Computed values

orthorhombic ZnGeN2 (Pna21), interstitial N
functional: hybrid DFT (HSE06)
transition level above valence band (+2/+1): 0.87 eV
transition level below conduction band (+2/+1): 2.39 eV
transition level above valence band (+1/0): 1.57 eV
transition level below conduction band (+1/0): 1.68 eV
transition level above valence band (0/-1): 2.68 eV
transition level below conduction band (0/-1): 0.57 eV

zinc-blende ZnS, H hopping between interstitial positions, singly negative
functional: RPA+ on HSE06's orbitals
remark: this method missed its lab check
migration barrier (in all three dimensions): 1.07 eV

BaCF (C2/m, #12), (111) surface, F termination above Ba, from the bulk band edges
functional: DFT (r2SCAN)
ionization energy: 4.9 eV

ordered Sr₀.₂Ca₀.₈O (C2/m, #12), self-trapped hole polaron
functional: DFT (r2SCAN)
trapping energy: 0.26 eV
level above valence band: 1.01 eV
distortion energy: 0.75 eV

BaCa2Se3 (P-3m1), (10-11) surface, ending in half a plane of Ba over Se, from the bulk band edges
functional: hybrid DFT (HSE06)
ionization energy: 4.5 eV

Zr₂Ta₃Ir (P6₃/mmc, #194), (0001) surface, half a layer of Zr termination above Ir
functional: DFT (r2SCAN)
work function: 3.4 eV

La₃In₅ (Cmcm, #63), (001) surface, half a layer of In termination above 2 La and, on the other side, half a layer of In termination above LaIn₃
functional: DFT (r2SCAN)
mean surface energy: 1.03 J/m²
mean tensile surface stress averaged over directions: 0.5 N/m

wurtzite GaN (P63mc), As on N's site next to a vacancy of N
functional: hybrid DFT (HSE06)
transition level above valence band (+3/+1): 0.46 eV
transition level below conduction band (+3/+1): 2.73 eV
transition level above valence band (+1/0): 2.65 eV
transition level below conduction band (+1/0): 0.54 eV
transition level above valence band (0/-1): 2.78 eV
transition level below conduction band (0/-1): 0.41 eV

monoclinic HfO₂ (P2₁/c, #14), F at the O position complexed with La at the Hf position (FO–LaHf)
functional: hybrid DFT (HSE06)
binding energy (positive if they attract) (F_O(+1) + La_Hf(0) → F_O–La_Hf(+1)): 0.32 eV
binding energy (positive if they attract) (F_O(+1) + La_Hf(-1) → F_O–La_Hf(0)): 0.54 eV
binding energy (positive if they attract) (F_O(-1) + La_Hf(-1) → F_O–La_Hf(-2)): 0.58 eV

Ru₂AlSn (Fm3̄m, #225), (111) surface, half a layer of Sn termination above Ru
functional: DFT (r2SCAN)
work function: 4.5 eV

BaSi7N10 (Pc), Si vacancy, site 2a at 0.42 0.03 0.34
functional: r2SCAN with HSE06 band edges
remark: further charges may be stable
unpaired electrons (charge -4): 0.00

Cu₂CdSnSe₂S₂ (Fmm2, #42)
functional: r2SCAN with HSE06 band edges
p type limit above valence band: 0.12 eV
n type limit below conduction band: 0.15 eV

SiSe2 (I4/mcm), Mn on Si's site
functional: r2SCAN+rVV10 with HSE06 band edges
remark: further charges may be stable
transition level above valence band (0/-1): 1.10 eV
transition level below conduction band (0/-1): 1.41 eV
transition level above valence band (-1/-2): 2.38 eV
transition level below conduction band (-1/-2): 0.12 eV

BaVN₂ (Cmce, #64), (010) surface, Ba termination above N, from the bulk band edges
functional: hybrid DFT (HSE06)
electron affinity: 0.6 eV

Cu₄HfTe₄ (I4̄2m, #121), (112) surface, Hf termination above Te, from the bulk band edges
functional: r2SCAN+rVV10
electron affinity: 2.5 eV

Sr₂Pt₄Ga₃Al (P4̄m2, #115), (001) surface, half a layer of Sr termination above Ga and, on the other side, half a layer of Sr termination above Pt
functional: DFT (r2SCAN)
mean surface energy: 1.11 J/m²
mean tensile surface stress averaged over directions: 0.7 N/m

monoclinic ZrO₂, Nb at the Zr position complexed with Sr at the Zr position (NbZr–SrZr)
functional: DFT (r2SCAN)
transition level above valence band (-1/-2): 3.60 eV
transition level above valence band (-2/-3): 4.12 eV

Nb2S3 (P21/m), (10-2) surface, ending in S (out of NbS) over Nb, S, Nb, NbS and S
functional: DFT (r2SCAN)
work function: 4.2 eV

sphalerite-type CdTe, W at the Cd position (WCd)
functional: hybrid DFT (HSE06)
zero phonon line (electron capture at charge +2): 0.86 eV
relaxation energy (electron capture at charge +2): 0.30 eV
mean phonon energy (electron capture at charge +2): 15 meV
lower bound on the Huang Rhys factor (electron capture at charge +2): 20.0
classical barrier to nonradiative capture (electron capture at charge +2): 0.25 eV
emission peak if radiative (electron capture at charge +2): 0.55 eV

Ba₅Pt₂O₉ (P321, #150), C at the O position (CO), crystallographic site 3f, (x, y, z) = (0.15, 0, 0.5)
functional: r2SCAN with HSE06 band edges
transition level above valence band (+2/+1): 0.56 eV
transition level below conduction band (+2/+1): 3.11 eV
transition level above valence band (+1/0): 0.94 eV
transition level below conduction band (+1/0): 2.73 eV
transition level above valence band (0/-1): 1.68 eV
transition level below conduction band (0/-1): 2.00 eV

La₂O(CN₂)₂ (C2/c, #15), (100) surface, N termination above C
functional: DFT (r2SCAN)
calculated gap at face: 3.46 eV

rhombohedral LaAlO3 (R-3c), Ca on La's site next to a vacancy of Al
functional: hybrid DFT (HSE06)
remark: the host may rearrange around Ca_La–v_Al(0)
net spin moment (charge 0): 0 μB

TlBe₂(BO₃)F₂ (R32, #155), (101̄4) surface, O termination above Be
functional: DFT (r2SCAN)
outer atoms move out from slab middle (O): -0.49 Å

zinc-blende SiC, Sn at the C position (SnC)
functional: hybrid DFT (HSE06)
emission width at 300 K (electron capture at charge +1): 0.45 eV